DFT-PBEsol run on Ba2SrY in No. 65 finished: K_0 = 15 GPa
PET-MAD-S 1.6 (machine-learned potential) run on Fr2Rb2Cu3AgTe4 in Cm finished: K_0 = 27 GPa